First-principles data

Crystal	Symmetry	System	Method	Remark	Result
H₂O* dissociation to OH* + H* on CH₂CHCH₂/Ir(111) with 2.9 CH₂CHCH₂ species/nm²	-	simulation cell of 1.03 nm² in the surface plane	r²SCAN+rVV10//rev-vdW-DF2	the same calculation in rev-vdW-DF2 missed its lab check on clean surfaces' barriers	Ea from the adsorbed reactant 0.57 eV; reverse Ea relative to isolated adsorbed products 0.80 eV
In-Ga-Zn oxide (amorphous, 1:3:6 metal atomic ratio)	-	Zn atom (bonded to 4 O; 3.34 Å from the defect) at an O vacancy (charge +2; the missing O was bonded to 1 Ga and 2 Zn; nearest metals Zn at 2.3 Å, Zn at 2.4 Å, Zn at 2.9 Å, Ga at 3.0 Å and Ga at 3.1 Å)	DFT (r2SCAN)	such values missed their lab check; a learned potential made the glass; includes a lasting rearrangement of the glass; the sign means little, as η is near 1	C_Q(⁶⁷Zn) -10.2 MHz; ηQ 0.98
Ge	-	Cu_Ge center, at the measured lattice, charge -2, spin 1/2, about Cs symmetry, nucleus: Ge with 4 Ge at 2.45 Å, 4.09 Å from the atom with the most spin, mean of 3 alike	hybrid DFT (HSE06)	probably depends on the cell's size; sensitive to the k-mesh; the isotropic part lacks core polarization	⁷³Ge isotropic HF parameter a -4.59 MHz; uniaxial part (A∥ − A_iso)/2 of the Ge-73 hyperfine tensor -1.20 MHz
hydroxylated (101) face of α-cristobalite SiO₂ with 4.9 OH nm⁻² present as single silanols	-	band of the Si-O stretch of O bonded to Hf and Si (mixed with the Hf-O stretch of O bonded to Hf and Si; one mode per cell) at the reacting site before the step O-HfCl3* + Me2NNH2 → O-HfCl2(NHNMe2)* + HCl (earlier: HfCl4 binds at O-H and loses Cl as HCl), lateral cell size 1.6 nm²	rev-vdW-DF2	not checked against measurements	per-cell infrared absorption intensity for light polarized normal to the surface 410 km/mol
non-crystalline In-Ga oxide of metal composition In:Ga = 1:2	-	Ga atom (bonded to 4 O; 2.86 Å from the defect) at an O vacancy holding one H (charge -1; as H on metal; the missing O was bonded to 3 Ga; nearest metals Ga at 1.9 Å, Ga at 2.2 Å, Ga at 2.5 Å, Ga at 2.5 Å and Ga at 2.9 Å)	DFT (r2SCAN)	such values missed their lab check; a learned potential made the glass; metals trap two of the electrons, and in HSE06 such forms are almost never as stable as charge +1; includes a lasting rearrangement of the glass; the sign means little, as η is near 1	NQCC C_Q for Ga-71 18.4 MHz; ηQ 0.96
ferroelectric orthorhombic (Pca2_1) Hf₀.₅Zr₀.₅O₂(001) sandwiched between short-circuited Rh(001) electrodes	-	film thickness 8 cation planes, chemically ordered alloy, face-centered cubic rhodium strained in-plane to match the film, atomically sharp interfaces, single-domain state, P measured from cubic fluorite	RPBE on r²SCAN+rVV10 geometries	not checked against measurements; the electrode is strained by up to 6.2%; an electrode reconstructed	out-of-plane electric field in the film (negative when opposite to the polarization) 3.7 MV/cm
RuO₄ adsorbed on the hydroxylated (0001) surface of wurtzite ZnO with 5.6 bridging OH per nm²	-	0.92 intact molecules per nm²	HSE06-D3//r²SCAN+rVV10	not checked against measurements; the program warned about an electronic state; the gap nearly closes, so it's sensitive to the cell and method; the slab has an unscreened polarization field; a bond of the surface opens	adsorption energy (negative if bound) -0.58 eV
elementary step CH₃CH(CH₃)OH* ⟶ CH₃CH(CH₃)O* + H* on a Ru(0001) surface precovered with 1,5-cyclooctadiene at 1.3 nm⁻²	-	1.59 nm² cell, cod: 1,5-cyclooctadiene	rev-vdW-DF2	this method missed its lab check on clean surfaces' barriers; the clean surface's cell may differ in width	ΔΔE_TS (covered − clean, each vs. gas phase) -0.02 eV
GaN	-	B_Ga-Li_Ga, charge -2, C1 symmetry, local vibrational mode: the 2nd highest of 8 found about its light atoms	RPBE at r²SCAN's lattice	further local modes may be missing; may lie within the host's longitudinal optical band	ν_harm 757 1/cm
non-crystalline In-Zn oxide of metal composition In:Zn = 2:1	-	Zn atom (bonded to 4 O; 2.95 Å from the defect) at interstitial H (charge -1; as a hydroxyl; nearest metals Zn at 2.5 Å, Zn at 2.6 Å, Zn at 2.6 Å, In at 2.7 Å and In at 2.8 Å)	HSE06 on r²SCAN geometries	such values missed their lab check; a learned potential made the glass; it may ionize in a larger cell; metals trap two of the electrons, and in HSE06 such forms are almost never as stable as charge +1; the sign means little, as η is near 1	C_Q(⁶⁷Zn) -21.3 MHz
γ-InSe:As (R3m) with 6.25% of Se replaced by As (1.1 × 10^21 cm^-3)	-	bulk, supercell with neutral dopants, site next to 3 In in the lower (−z) half-layer, fixed undoped r2SCAN+rVV10 lattice, Wyckoff site symmetry 3m, spin-orbit coupling omitted	r²SCAN on r²SCAN+rVV10 geometries	not checked against measurements; another form is close in energy, and other methods may prefer it	hole Fermi energy measured down from the top of the valence band 0.334 eV; Fermi level position below the conduction band minimum 1.012 eV
Ta-O bond breaking by HF(aq) in Ta₂O₅ modeled as a TaO(OH)₂-OTaO(OH)₂ cluster	-	1 further explicit water, [etchant] = 1 M, path with the metal binding the incoming group first	ωB97M-V/SMD//B3LYP-D4	this method missed its lab check; the change with temperature is unreliable; the metal has fewer neighbors than in many solids, so may react far more easily than its film; the metal may hold too few waters; ωB97M-V's barriers on metals are below measured ones; forms with a further bridge, which can be much lower, were left out	Gibbs free energy barrier at 80 °C (largest rise from the reactants or any preceding minimum) 58.7 kJ/mol; common logarithm of the transition-state theory (TST) rate per bond per second in 1 molar etchant at 80 °C 4.2
interstitial H in amorphous In-Ga-Zn-O with an In:Ga:Zn atomic ratio of 1:4:1	-	simulation cell of 174 atoms, sample ID 5	HISS + transition-state theory with r²SCAN prefactors	a learned potential made the glass; the activation energy is too high, to judge by measurements	log10 diffusion coefficient (cm²/s) of the defect with charge +1 at T = 100 °C -21.3; log10 diffusion coefficient (cm²/s) of the defect with charge +1 at T = 200 °C -17.0; log10 diffusion coefficient (cm²/s) of the defect with charge +1 at T = 300 °C -14.1; log10 diffusion coefficient (cm²/s) of the defect with charge +1 at T = 400 °C -12.1
corundum (Al₂O₃)	-	F_O-La_Al, defect charge of +1	DFT (r2SCAN)	such values missed their lab check, which had only other elements	initial-state shift in Al 2p core-electron binding energy (ΔCEBE) from its perfect-crystal value, for a single atom 2.3 Å from the defect center 0.71 eV; initial-state shift in Al 2p core-electron binding energy (ΔCEBE) from its perfect-crystal value, for a single atom 2.5 Å from the defect center 0.48 eV; initial-state shift in Al 2p core-electron binding energy (ΔCEBE) from its perfect-crystal value, for a single atom 2.9 Å from the defect center 0.71 eV
hexagonal La2O3	P-3m1	Ir on La's site	DD-RSH-CAM	this charge state isn't settled	nearest-neighbor Ir-O distance (charge state +6) 1.86 Å; Ir dopant offset from the lattice site at q = +6 0.54 Å; nearest-neighbor Ir-O distance (charge state +5) 1.89 Å; Ir dopant offset from the lattice site at q = +5 0.39 Å; nearest-neighbor Ir-O distance (charge state +3) 1.92 Å; Ir dopant offset from the lattice site at q = +3 0.26 Å
AlN	-	Ti_Al-Y_Al, charge +1, atom: N with 1 Ti at 1.88 Å, 2 Al at 1.89 Å and 1 Y at 2.20 Å, 1.9 Å from the defect	DFT (r2SCAN)	-	N Bader charge q (ground state) -1.98 e; change in N Bader charge relative to the perfect crystal 0.42 e
non-crystalline In-Ga oxide of metal composition In:Ga = 2:1	-	O atom (bonded to 3 In at 2.05 to 2.15 Å), pristine structure from quench run 7	LAK on r²SCAN geometries	such values missed their lab check; a learned potential made the glass	C_Q(¹⁷O) 3.40 MHz
outward diffusion of P at the Nb(110) surface	-	1.6 P atoms/nm², from its most stable site 2.15 to 4.3 Å deep to that on the surface	RPBE on rescaled rev-vdW-DF2 geometries	not checked against measurements	energy barrier for the entire pathway, neglecting zero-point vibrational energy 1.43 eV
In-Ga-Zn oxide (amorphous, 4:1:1 metal atomic ratio)	-	Ga atom (bonded to 6 O; to 5 O without the defect; 2.66 Å from the defect) at interstitial H (charge +1; as a hydroxyl; nearest metals Ga at 2.7 Å, In at 2.7 Å, In at 2.8 Å, In at 2.9 Å and In at 3.0 Å)	DFT (r2SCAN)	not checked against measurements; a learned potential made the glass; includes a lasting rearrangement of the glass; without the cell's charged background, about 0.2 eV higher per unit of positive charge; with the core hole its sign may differ	initial-state Ga 1s core-level binding energy shift relative to the Ga average in the defect-free film 0.45 eV; initial-state ΔBE(Ga 1s) vs. the same atom without the defect 0.22 eV
V₂AlC	P6₃/mmc, hexagonal	MAX phase, tensile loading along [10-10] under uniaxial-stress conditions	DFT (r2SCAN)	-	separation of the vanadium–carbon neighbours most extended by the load at 0% applied tensile strain 2.010 Å; separation of the vanadium–carbon neighbours most extended by the load at 1% applied tensile strain 2.019 Å; separation of the vanadium–carbon neighbours most extended by the load at 2.5% applied tensile strain 2.033 Å; separation of the vanadium–carbon neighbours most extended by the load at 5% applied tensile strain 2.060 Å; separation of the vanadium–carbon neighbours most extended by the load at 7.5% applied tensile strain 2.093 Å; separation of the vanadium–carbon neighbours most extended by the load at 10% applied tensile strain 2.129 Å
amorphous In-Zn oxide (In:Zn = 5:1)	-	O atom (bonded to 2 In and 1 Zn; 3.68 Å from the defect) at an O vacancy (charge 0; the missing O was bonded to 4 In; nearest metals In at 1.9 Å, In at 2.3 Å, In at 2.5 Å, In at 2.7 Å and Zn at 3.1 Å)	DFT (r2SCAN)	not checked against measurements; a learned potential made the glass; it may ionize in a larger cell; with the core hole its sign may differ	initial-state O 1s core-level binding energy shift relative to the O average in the defect-free film 0.10 eV; initial-state ΔBE(O 1s) vs. the same atom without the defect -0.29 eV
bare W(110) slab	-	surface W atom (bonded to 10 W, and to P of the adsorbate; level with the adsorbate-free surface's top heavy atom) beside reacted BuPO3H2 (split into C4H10O2P (on W) and OH (on W)), surface coverage 0.67 nm⁻²	r²SCAN ΔSCF on r²SCAN+rVV10 geometries	its lab check passed, but had no case like this; other products may be lower	W 4f7/2 binding energy (referenced to the Fermi level, calibrated to one measured line) 30.88 eV; W 4f7/2 core-level shift with respect to the substrate line -0.51 eV; initial-state term of ΔEB(W 4f7/2) relative to the substrate line -0.44 eV; W 4f7/2 core-level shift from the substrate line (final-state part only) -0.07 eV
second intermediate formed when H₃PO₄ with H₃O⁺ cleaves the Si–N bond of the silicon nitride cluster model Si(NH₂)₂F–N(SiH₃)₂ in water	-	3 further explicit waters, etchant at 1 mol/L, its parts already together, associative path; at this point: adduct	ωB97M-V/SMD//B3LYP-D4	-	Si–N(leaving group) Wiberg bond index 0.75; charge of the central Si in Knizia's intrinsic atomic orbital scheme 1.86 e; IAO charge on the leaving N -1.35 e; Wiberg bond index (WBI) for the new Si-O bond 0.65
HfSiO4	I41/amd	Ta on Si's site	r²SCAN with HSE06 band edges	this method missed its lab check on levels	zero-phonon line (ZPL) for hole capture at q = 0 5.20 eV; structural relaxation energy after a defect of charge 0 captures a hole 1.30 eV; average vibrational quantum for hole capture by a center of charge 0 70 meV; HR factor S, lower limit (h⁺ capture, charge state 0) 18.5; classical barrier for nonradiative hole capture in charge state 0 2.93 eV; FWHM at 300 K of the luminescence from hole capture by a centre of charge 0 0.76 eV
amorphous In-Ga-Zn oxide (In:Ga:Zn = 1:1:4)	-	12 O atoms (those within 4 Å of the defect) at an O vacancy (charge 0; the missing O was bonded to 2 In and 2 Zn; nearest metals In at 1.5 Å, Zn at 1.8 Å, Zn at 2.2 Å, Ga at 3.0 Å and In at 3.1 Å)	DFT (r2SCAN)	not checked against measurements; a learned potential made the glass	average initial-state O 1s core-level binding energy shift relative to the same atoms in the defect-free structure 0.21 eV
4H-SiC	-	Pt_Si center, 4H polytype, charge -1, spin 3/2, on the hexagonal site of Si, about C3v symmetry, nucleus: Si with 4 C at 1.84 to 1.90 Å, 3.09 Å from the atom with the most spin, mean of 6 alike	hybrid DFT (HSE06)	the isotropic part lacks core polarization	weakest principal silicon-29 hyperfine coupling -1.24 MHz; ²⁹Si A-tensor principal component of second-largest magnitude -1.44 MHz; largest-magnitude principal value of the ²⁹Si hyperfine tensor -2.14 MHz
non-crystalline Ga-Zn oxide of metal composition Ga:Zn = 5:1	-	O atom (bonded to 3 Ga; 2.67 Å from the defect) at an O vacancy (charge 0; the missing O was bonded to 2 Ga and 1 Zn; nearest metals Ga at 1.6 Å, Ga at 1.7 Å, Zn at 2.6 Å, Ga at 3.0 Å and Ga at 3.3 Å)	DFT (r2SCAN)	not checked against measurements; a learned potential made the glass; with the core hole its sign may differ	initial-state O 1s core-level binding energy shift relative to the O average in the defect-free film 0.36 eV; initial-state ΔBE(O 1s) vs. the same atom without the defect -0.08 eV
fluorine-passivated Si₀.₅Ge₀.₅(100)-2×1 surface with a single F bonded to every dimer atom	-	etch step (*Si)SiF3 + *Ge-F → *Si-*Ge + SiF4(g), where the two that stay were already bonded before the step (SiF4 leaving, with a neighbour's F; once the site has reacted with 2 F2), initial-state bond distances at the Si site: 1.56, 1.58 and 1.60 Å to F, 2.33 Å to another Si, with the 2.33 Å bond breaking, surface cell of 1.22 nm²	HSE06-D3(BJ)//r²SCAN+rVV10	its k-points omit Γ, so the gap may be too wide; may include the relief of strain in an etched pit; one random arrangement of the alloy	calculated electronic band gap of the thin slab model at the end of the step, including surface states, with any evolved gas removed 1.63 eV; highest occupied energy level of the slab relative to vacuum after the reaction step and removal of any gaseous product -7.11 eV; E_LUMO − E_vac of the slab (after the step, any gaseous product desorbed) -5.48 eV
the aqueous cleavage of the Si-O bond of SiF3-OSiH3 (a cluster model of SiO2) by HF2⁻	-	6 further explicit waters, etchant at 1 mol/L, an alternative to the lowest path found, associative path	ωB97M-V/SMD//B3LYP-D4	this method missed its lab check; rough, as a constrained structure stands in for a saddle	Gibbs free energy barrier at 25 °C (largest rise from the reactants or any preceding minimum) 33.9 kJ/mol
3-layer stack of α-In2Se3-type In2S3 (fourfold side up) in AcBbA BaCcB CbAaC stacking	-	atomic planes listed from the bottom, A/B/C for anions and a/b/c for cations	DFT-LDA	not checked against measurements; rough, as the gap is nearly or fully closed	valence band maximum with respect to the top-surface vacuum level -4.250 eV; conduction band minimum relative to the top vacuum level -4.293 eV
rutile TiO₂ codoped with 1 Gd_Ti and 1 F_O per 16 f.u.	-	space group Cm, lowest-energy configuration sampled, fully relaxed at zero pressure	r²SCAN+rVV10	not checked against measurements; the rutile cell can't hold a distortion that may lower it	avg. bond distance for Ti 1.948 Å; shortest bond distance involving titanium 1.788 Å; CN_eff(Ti) 5.7; largest Ti displacement magnitude u_max from ideal positions 0.24 Å; avg. bond distance for Gd 2.210 Å; shortest bond distance involving gadolinium 2.163 Å
a Si dangling bond (backed by two Si and one O) near the interface of Al2O3 on Si(001)	-	0.6 Å into the Si from interface 2, the lower (001) face of Si against Al2O3, total charge 0, reaction: Si-H → bare Si + H on a nearby anion	DFT (r2SCAN)	one path at one site in one model; only H's modes are counted; the same calculation in HSE06 missed its lab check	change in forward barrier height due to zero-point energy, for hydrogen -0.079 eV; zero-point energy correction to the forward activation energy, with deuterium -0.056 eV; zero-point contribution to the barrier of the back reaction with hydrogen -0.167 eV; zero-point correction to the reverse barrier with deuterium -0.118 eV; change in reaction energy due to zero-point energy, for hydrogen 0.087 eV; ΔZPE of reaction for D 0.062 eV